{"compound": "tetragonal Mn4Si7", "space_group": "P-4c2", "system": "uniaxial strain ∥ [001]: -1.6%", "method": "TM", "remark": "doubtful: the cell isn't fully relaxed", "electron effective mass m* [m0]": 1.67}
{"compound": "K5PdAgO2", "space_group": "P4/mmm", "system": "+2% uniaxial strain along [001], other dimensions held", "method": "M06-2X", "remark": "doubtful", "calculated E_gap [eV]": 2.93}
{"compound": "orthorhombic GeClF3", "space_group": "Cmc21", "system": "P = 3 GPa", "method": "rVV10", "calculated E_gap [eV]": 3.62}
{"compound": "Zr2Mo3WO16", "space_group": "P1", "system": "+1% biaxial strain in the (001) plane, other dimensions held", "method": "r2SCAN meta-GGA", "average nearest-neighbour interatomic distance [Å]": 1.838, "minimum first-shell coordination distance d_min of W [Å]": 1.716, "maximum first-shell bond length around tungsten [Å]": 2.053}
{"compound": "monoclinic Y3Sc2SiTe5", "space_group": "C2/m", "system": "+0.8% isotropic strain within the (010) plane", "method": "r2SCAN meta-GGA", "average volume per atom [Å^3/atom]": 30.1}
{"compound": "tetragonal Ba5Bi2OS", "space_group": "P4/mmm", "method": "DFT (PBEsol)", "c13 [GPa]": 20.56, "c33 [GPa]": 70.51, "c44 [GPa]": 17.46, "polycrystalline Poisson's ratio ν (Hill average)": 0.259, "longitudinal wave speed c_L in a polycrystal [km s⁻¹]": 3.318, "aggregate shear-wave velocity V_S [km s⁻¹]": 1.892}
{"compound": "cubic HfTiCl6", "space_group": "Fm-3m", "method": "DFT (PBEsol)", "ΔH_f [eV atom⁻¹]": -1.63}
{"compound": "monoclinic Y4SeTe5", "space_group": "C2/m", "system": "+2.4% isotropic strain within the (010) plane", "method": "DFT-LDA", "calculated E_gap [eV]": 0.00}
{"compound": "ZnGaSiN3", "space_group": "Cc", "method": "DFT (PBEsol)", "average volume per atom [Å^3/atom]": 10.6}
{"compound": "monoclinic Pb3Hg3S2Se4", "space_group": "Cm", "method": "SevenNet-l3i5 (machine-learned potential)", "remark": "without LO-TO splitting", "ω_max(Γ) [cm^-1]": 225}
{"compound": "hexagonal HfTe2", "space_group": "P63/mmc", "method": "r²SCAN+D3(BJ)", "calculated density [g/cc]": 7.726, "average nearest-neighbour interatomic distance [Å]": 2.900, "lattice parameter a [Å]": 3.900, "lattice constant c [Å]": 14.15, "average nearest-neighbor distance at the 6-coordinate Hf site [Å]": 2.900}
{"compound": "trigonal Zr3S2Se2Te2", "space_group": "P3m1", "system": "ordered, space group P3m1, 16% unlike pairs", "method": "r²SCAN+D3(BJ)", "electronic density of states near the Fermi level (within about 0.4 eV) [states/eV per atom]": 0.457}
{"compound": "K3RbHgP2", "space_group": "R3m", "method": "PET-MAD-S 1.6 (machine-learned potential)", "Voigt–Reuss–Hill shear modulus [GPa]": 6.79, "Young's modulus (Voigt–Reuss–Hill average) [GPa]": 18.06, "c11 [GPa]": 28.33, "c12 [GPa]": 12.48, "c13 [GPa]": 10.39, "c33 [GPa]": 37.46}
{"compound": "hexagonal TiCuAg", "space_group": "P6/mmm", "method": "r2SCAN meta-GGA", "calculated density [g/cc]": 8.039, "average nearest-neighbour interatomic distance [Å]": 2.513, "lattice parameter a [Å]": 4.477, "lattice constant c [Å]": 10.44, "average nearest-neighbor distance at the 11-coordinate Ag site [Å]": 2.796}
{"compound": "monoclinic Cd2SnO4", "space_group": "C2/m", "method": "DFT (PBEsol)", "electron effective mass m* [m0]": 0.22, "experiment": "Cd2SnO4 (phase not stated): electron mass = 0.25 m_e (film, degenerate n-type, highest value among samples, infrared plasma reflectivity)"}
{"compound": "rhombohedral COS", "space_group": "R3m", "system": "P = 2 GPa", "method": "DD-r²SCANH", "calculated lowest direct band-gap energy E_dir [eV]": 7.906}
{"compound": "tetragonal YLu2Hg3", "space_group": "P4/mmm", "method": "mBEEF", "remark": "doubtful: it includes the strain energy of another functional's geometry", "ΔH_f [eV atom⁻¹]": -0.62}
{"compound": "Cu7Ag2", "space_group": "P-31m", "method": "HSE06 hybrid DFT", "remark": "doubtful", "electronic density of states near the Fermi level (within about 0.2 eV) [states/eV per atom]": 0.197}
{"compound": "rhombohedral Bi3InSe6", "space_group": "R-3m", "system": "ordered, space group R-3m, 0% unlike pairs", "method": "GFN1-xTB (tight binding)", "average volume per atom [Å^3/atom]": 25.4}
{"compound": "tetragonal Sr2Ti2P2OF2", "space_group": "I4/mmm", "method": "SevenNet-0 (machine-learned potential)", "ΔH_f [eV atom⁻¹]": -2.42}
{"compound": "triclinic C14H18Br2N2Pd", "space_group": "P-1", "system": "P = 2 GPa", "method": "HSE06+D3(BJ)", "calculated E_gap [eV]": 3.73}
{"compound": "trigonal ZrCrGaC", "space_group": "P3m1", "method": "MACE-MPA-0 (machine-learned potential)", "bulk modulus B [GPa]": 132}
{"compound": "tetragonal Cs2ZrClBr5", "space_group": "I4mm", "method": "DFT (PBEsol)", "remark": "doubtful", "directionally averaged hole effective mass (harmonic mean) [m0]": 1.198}
{"compound": "Zr3Pd2Ni2Bi2As2", "space_group": "Pm", "method": "TASK", "calculated E_gap [eV]": 0.00}